* TiSiGe (space group P2/c, monoclinic), (001) facet, t_film = 6.3 Å: SevenNet-l3i5 (machine-learned potential) surface energy 1.55 J/m2
* NaAg2NbTe4 (space group Fmm2, orthorhombic): PBEsol lattice constant a 9.446 Å, lattice constant b 9.459 Å, lattice constant c 11.76 Å, density 5.321 g/cm³, mean distance to the nearest neighbour 2.699 Å, mean distance from Nb to its 4 nearest neighbours 2.605 Å
* SnGe (space group F-43m, cubic), (110) facet, H-terminated 8.8 Å slab: PBE distance between the film's outermost nuclei other than H 6.484 Å, shortest distance between two atoms other than H 2.657 Å
* MgWO4 (space group I41/amd), (110) surface, 7.1 Å film: LDA ionization energy 7.47 eV
* Li2Sr2CTe (space group Pmn21, orthorhombic), (100) facet, t_film = 6.2 Å: PBEsol ionization energy 2.96 eV
* cubic zinc monosulfide, sulfur-site arsenic (As_S), 1 out of 16: PBEsol (remark: doubtful) substitution energy 2.63 eV
* PdNiGe2 (space group Pmc21, orthorhombic), (010) facet, t_film = 6.0 Å: PBEsol surface energy 1.66 J/m2
* AlB2N2P (space group Imm2, orthorhombic), (100) facet, t_film = 6.4 Å: PBEsol surface energy 2.13 J/m2